Computed values

Task: estimate the r2SCAN result for neutral interstitial phosphorus in tetragonal La2Pd5P2 [P4/mmm] (36-atom host supercell, chemical potentials taken from the elemental phases).
Answer: formation enthalpy 0.2 eV

Task: estimate the LDA result for the neutral zinc vacancy (next to 3 Se and 1 Te) in trigonal HgZnSeTe [P3m1] (32-atom host supercell, chemical potentials taken from the elemental phases).
Answer: formation enthalpy 2.0 eV

Q: What does PBEsol give for the neutral cadmium vacancy in trigonal Pb4Cd2Se5Te [P-3m1] (36-atom host supercell, chemical potentials taken from the elemental phases) (remark: doubtful)?
A: The formation enthalpy is 1.8 eV.

Task: estimate the r2SCAN+D4 result for a neutral zinc-on-cadmium antisite in monoclinic MgCdZn2Te4 [Pm] (32-atom host supercell, chemical potentials taken from the elemental phases).
Answer: formation enthalpy -0.1 eV

Task: estimate the PBEsol result for a neutral gold-on-silver antisite (site 1 of 7) in orthorhombic AuAg12Sn3 [Amm2] (32-atom host supercell, chemical potentials taken from the elemental phases).
Answer: formation enthalpy -0.1 eV

Q: What does r2SCAN give for a neutral Mg-on-Se antisite (next to 1 Mg and 3 Sc) in MgYSc4Se8 [R3m] (28-atom cell, from the pure elements)?
A: The formation enthalpy is 5.0 eV.

Task: estimate the r2SCAN+D4 result for a neutral Ga-on-Al antisite (next to 4 N) in Ga4Al2N5P [Cm] (36-atom cell, from the pure elements) (remark: doubtful: it includes the strain energy of another functional's geometry).
Answer: formation enthalpy 1.7 eV

Task: estimate the LDA result for a neutral antimony-on-arsenic antisite (site 1 of 2) in rhombohedral Al5PAs2Sb2 [R3m] (70-atom host supercell, chemical potentials taken from the elemental phases) (remark: doubtful: it includes the strain energy of another functional's geometry).
Answer: formation enthalpy 0.5 eV

Q: What does SevenNet-l3i5 (machine-learned potential) give for neutral interstitial silver in triclinic Ag3AsO4 [P-1] (32-atom host supercell, chemical potentials taken from the elemental phases)?
A: The formation enthalpy is 1.0 eV.

Task: estimate the PBEsol result for the neutral sulfur vacancy (site 6 of 8) in monoclinic BeCdZn2S4 [Cm] (32-atom host supercell, chemical potentials taken from the elemental phases).
Answer: formation enthalpy 3.1 eV

Task: estimate the r2SCAN+rVV10+SOC result for the neutral silicon vacancy in tetragonal PtGaSi [P4/nmm] (24-atom host supercell, chemical potentials taken from the elemental phases).
Answer: formation enthalpy 1.2 eV

Task: estimate the PET-OMat-S (machine-learned potential) result for a neutral cadmium-on-magnesium antisite (site 4 of 4) in tetragonal Mg5Cd3S8 [P-4] (32-atom host supercell, chemical potentials taken from the elemental phases).
Answer: formation enthalpy 1.6 eV

Q: What does HSE06 give for a neutral rhodium-on-aluminum antisite (site 1 of 3) in monoclinic Rh6CuAl5 [C2/m] (36-atom host supercell, chemical potentials taken from the elemental phases) (remark: doubtful: it includes the strain energy of another functional's geometry)?
A: The formation enthalpy is 3.7 eV.

Task: estimate the r2SCAN result for the neutral iridium vacancy (next to 4 Cu and 8 Ir) in monoclinic Ir3Cu [C2/m] (Ir-rich case, periodic cell with 36 atoms).
Answer: formation enthalpy 1.8 eV

Q: What does rVV10 give for a neutral Pt vacancy (site 3 of 3) in Pt3ZrTeSe7 [P3m1] (36-atom cell, from the pure elements)?
A: The formation enthalpy is 2.4 eV.

Q: What does r2SCAN give for a neutral aluminum-on-zinc antisite in tetragonal Ca4ZnAl [P4/mmm] (24-atom host supercell, chemical potentials taken from the elemental phases) (remark: doubtful)?
A: The formation enthalpy is 0.1 eV.

Task: estimate the r2SCAN result for the neutral niobium vacancy (site 1 of 2) in monoclinic Ti4TaNb3C8 [C2/m] (48-atom host supercell, chemical potentials taken from the elemental phases).
Answer: formation enthalpy 5.8 eV

Q: What does MACE-MPA-0 (machine-learned potential) give for the neutral silicon vacancy (9-fold site) in hexagonal LaNi6Si4 [P-6m2] (33-atom host supercell, chemical potentials taken from the elemental phases)?
A: The formation enthalpy is 3.4 eV.

Task: estimate the PBEsol result for a neutral gallium-on-gold antisite in orthorhombic ZrAuGaSn [Pmmm] (32-atom host supercell, chemical potentials taken from the elemental phases) (remark: doubtful).
Answer: formation enthalpy 0.3 eV

Q: What does PBEsol give for a neutral nickel-on-titanium antisite in tetragonal BaTiNiP2 [I-4m2] (25-atom host supercell, chemical potentials taken from the elemental phases) (remark: doubtful)?
A: The formation enthalpy is 1.7 eV.

Q: What does rev-vdW-DF2 give for the neutral tellurium vacancy (site 1 of 5) in triclinic Zr2Pd3Te10 [P-1] (30-atom host supercell, chemical potentials taken from the elemental phases) (remark: doubtful: it includes the strain energy of another functional's geometry)?
A: The formation enthalpy is 1.4 eV.

Task: estimate the r2SCAN result for a neutral gallium-on-titanium antisite in hexagonal Ti2RhPtGa2 [P-6m2] (36-atom host supercell, chemical potentials taken from the elemental phases).
Answer: formation enthalpy 1.5 eV

Q: What does MACE-MPA-0 (machine-learned potential) give for a neutral cobalt-on-platinum antisite (site 3 of 5) in tetragonal VCoPt14 [P4/mmm] (32-atom host supercell, chemical potentials taken from the elemental phases)?
A: The formation enthalpy is 0.1 eV.

Task: estimate the r2SCAN result for the neutral rubidium vacancy in tetragonal RbMg4Sb3 [P4/mmm] (32-atom host supercell, chemical potentials taken from the elemental phases).
Answer: formation enthalpy 3.0 eV

Q: What does PET-OMAD-S (machine-learned potential) give for the neutral hafnium vacancy in tetragonal HfAlC2 [P4/mmm] (32-atom host supercell, chemical potentials taken from the elemental phases)?
A: The formation enthalpy is 9.0 eV.

Q: What does r2SCAN+rVV10 give for the neutral platinum vacancy (site 4 of 4) in triclinic Pt8PdAl2 [P-1] (33-atom host supercell, chemical potentials taken from the elemental phases)?
A: The formation enthalpy is 1.5 eV.

Q: What does MS-PBEl give for neutral interstitial hydrogen in orthorhombic Ti5Ge3 [Fmmm] (Ti-rich case, periodic cell with 32 atoms) (remark: doubtful: it includes the strain energy of another functional's geometry)?
A: The formation enthalpy is -0.9 eV.

Q: What does r2SCAN+D3(BJ)-ATM give for a neutral S interstitial in FrCu3S2 [P-3m1] (36-atom cell, from the pure elements)?
A: The formation enthalpy is 0.6 eV.

Task: estimate the PBEsol+D3(BJ) result for a neutral In vacancy (next to 1 N) in In3GaN2As2 [Cm] (48-atom cell, from the pure elements) (remark: doubtful: it includes the strain energy of another functional's geometry).
Answer: formation enthalpy 2.6 eV

Q: What does PET-OMat-S (machine-learned potential) give for a neutral Mn vacancy in L12 MnPd3 [Pm-3m] (32-atom cell, Mn-rich)?
A: The formation enthalpy is 2.2 eV.

Task: estimate the HSE06 result for the neutral oxygen vacancy in trigonal Ti9In3O2 [P-3m1] (28-atom host supercell, chemical potentials taken from the elemental phases) (remark: doubtful: it includes the strain energy of another functional's geometry).
Answer: formation enthalpy 5.3 eV

Task: estimate the r2SCAN+SOC result for the neutral titanium vacancy (next to 6 N) in tetragonal Ti4NbCN4 [I4/mmm] (50-atom host supercell, chemical potentials taken from the elemental phases) (remark: doubtful: it includes the strain energy of another functional's geometry).
Answer: formation enthalpy 3.0 eV